Calculated properties

[hybrid DFT (HSE06)] hexagonal gallium(III) nitride, defect pair of cadmium on the gallium site and cadmium on the gallium site (CdGa–CdGa), μ_tot(q = -1) = 1 μB, μ_tot(q = -2) = 0 μB (remark: the pair isn't bound at some charges): trap level E_t − E_v (−/2−) = 1.32 eV, trap depth E_c − E_t (−/2−) = 1.89 eV
[DFT (r2SCAN)] zircon-type hafnium orthosilicate, defect pair of a hafnium vacancy and a silicon antisite on the hafnium site (VHf–SiHf), minimum-energy configuration at every charge state (remark: not checked against measurements): acceptor ionization energy (0/−) = 0.48 eV, shift per unit pressure of the (0/-1) defect level measured from the valence band edge, E_T − E_V = 7 meV/GPa, linear pressure coefficient of E_CBM − ε(0/-1) = 18 meV/GPa
[hybrid DFT (HSE06)] monoclinic zirconium oxide, interstitial nitrogen (N_i), M_tot = 1 μ_B at q = +4, M_tot = 0 μ_B at q = +3, metastable state at q = +4 (remark: one charge is never the lowest (negative U); the host itself traps this carrier about as well): trap level E_t − E_v (4+/3+) = 0.02 eV, trap depth E_c − E_t (4+/3+) = 5.27 eV
[hybrid DFT (HSE06)] YAG (yttrium aluminum garnet) (Ia-3d), interstitial tantalum (Ta_i) (remark: a lower state may be missing; spin-orbit coupling matters here, and is left out; less sure for a partly filled d or f shell; the host's gap may be too narrow; this method missed its lab check): trap level E_t − E_v (+/0) = 5.54 eV, donor ionization energy (+/0) = 0.75 eV, acceptor ionization energy (0/−) = 6.06 eV, trap depth E_c − E_t (0/−) = 0.23 eV
[r2SCAN with HSE06 band edges] MgZnO2 (Pmc21), manganese on the magnesium site (MnMg), atomically ordered alloy (remark: less sure for a partly filled d or f shell; a charge may not be stable; an unsure finite-size correction; the host's gap may be too narrow; this method missed its lab check): trap level E_t − E_v (3+/2+) = 0.26 eV, trap depth E_c − E_t (3+/2+) = 3.61 eV
[DD-RSH-CAM] Aurivillius-phase SBT (Cmc21), tungsten on the strontium site (WSr) (remark: spin-orbit coupling matters here, and is left out; less sure for a partly filled d or f shell): trap level E_t − E_v (4+/3+) = 2.73 eV, trap depth E_c − E_t (4+/3+) = 1.70 eV, trap level E_t − E_v (3+/2+) = 3.28 eV, trap depth E_c − E_t (3+/2+) = 1.15 eV, trap level E_t − E_v (2+/+) = 3.88 eV, trap depth E_c − E_t (2+/+) = 0.55 eV
[hybrid DFT (HSE06)] YAl3N4 (Cm), silver on the aluminum site (AgAl), chemically ordered alloy, 2a site, 4 N neighbors, mean bond length 1.96 Å (remark: less sure for a partly filled d or f shell; the host's gap may be too narrow): trap level E_t − E_v (3+/0) = 0.78 eV, trap depth E_c − E_t (3+/0) = 2.95 eV, acceptor ionization energy (0/−) = 0.85 eV, trap depth E_c − E_t (0/−) = 2.88 eV, trap level E_t − E_v (−/2−) = 1.34 eV, trap depth E_c − E_t (−/2−) = 2.39 eV
[hybrid DFT (HSE06)] wurtzite AlN (P63mc), Zr on Al's site next to interstitial N, in its lowest form at each charge (remark: not checked against measurements): trap level E_t − E_v (+/0) = 1.86 eV, shift per unit pressure of the (+1/0) defect level measured from the valence band edge, E_T − E_V = -5 meV/GPa, linear pressure coefficient of E_CBM − ε(+1/0) = 48 meV/GPa
[HISS] m-hafnium dioxide, defect pair of interstitial nitrogen and titanium on the hafnium site (N_i–Ti_Hf), μ_tot(q = +2) = 1 μB, μ_tot(q = +1) = 0 μB (remark: this method missed its lab check): trap level E_t − E_v (2+/+) = 2.54 eV, trap depth E_c − E_t (2+/+) = 4.03 eV
[HISS] rutile TiO2 (P42/mnm), Mn on Ti's site, net spin 4 μB at charge +1 and 3 μB at charge 0 (remark: the same atoms are lower as another defect; depends on the cell's size; the host itself traps this carrier about as well; this method missed its lab check): trap level E_t − E_v (+/0) = 0.79 eV, donor ionization energy (+/0) = 3.36 eV
[DD-r2SCAN] beta-trisilicon tetranitride, defect pair of hafnium on the silicon site and carbon on the silicon site (HfSi–CSi), M_tot = 1 μ_B at q = +1, M_tot = 0 μ_B at q = 0, metastable state at q = 0: trap level E_t − E_v (+/0) = 1.66 eV, donor ionization energy (+/0) = 5.29 eV
[hybrid DFT (HSE06)] hafnium zirconate (Cmmm), lanthanum on the zirconium site (LaZr) (remark: less sure for a partly filled d or f shell; the host's gap may be too narrow; not checked against measurements): trap level E_t − E_v (+/−) = 0.64 eV